Compound  Space group  Case  Theory  Remark  Result
PtI2Br2  No. 10  -  rVV10  -  mass density 6.662 g cm⁻³; mean nearest-neighbour (NN) spacing 2.660 angstrom; unit-cell edge length a 5.732 angstrom; b 3.883 angstrom; lattice constant c 6.817 angstrom; conventional-cell β 90.86 °
Cs2Mg2Si2O7  No. 162  -  HSE06  -  calculated bandgap energy 6.10 eV
rubidium niobium oxide (RbNbO3)  No. 99  -  r2SCAN  -  calculated bandgap energy 2.10 eV
CaMg2Ga4  I4/mmm  -  WC  -  density of electronic states g(E) within roughly 0.2 eV on either side of the Fermi level 0.465 states/eV per atom
vanadium sulfide (VS2)  No. 160  -  r²SCAN+D3(BJ)-ATM  -  magnetization M 0.33 μB per atom
intermetallic Ta2WRh  No. 225  -  vdW-DF-cx  -  density of electronic states g(E) within roughly 0.2 eV on either side of the Fermi level 0.921 states/eV per atom; average vF 3.618 10⁵ m/s; shear modulus (VRH average) 102.9 GPa; aggregate Young's modulus Y (VRH) 273.0 GPa; c11 387.4 GPa; c12 200.8 GPa
Mg2STe  No. 156  biaxial ε∥ = +1.5%, (0001) plane  PBEsol  -  lowest optical-branch frequency at the BZ center (negative for an imaginary mode) 62.56 cm⁻¹
Sr3BrCl5  No. 38  -  LDA  -  conduction-band effective mass 0.43 m_e
ZrAs2O6F2  P-3m1  at 6 GPa  HSE06+D3  -  calculated bandgap energy 5.68 eV
FrAsN2  No. 227  -  LDA+SOC  -  shear modulus (VRH average) 78.66 GPa; aggregate Young's modulus Y (VRH) 194.1 GPa; c11 179.8 GPa; c12 92.62 GPa; c44 116.7 GPa; Poisson's ratio (Voigt–Reuss–Hill average) 0.234
Sc3In3Sn2GeAl3  No. 2  -  r²SCAN+SOC  doubtful: it includes the strain energy of another functional's geometry  formation energy -0.33 eV per atom
scandium oxide (Sc3O)  No. 182  -  LDA  -  calculated bandgap energy 0.00 eV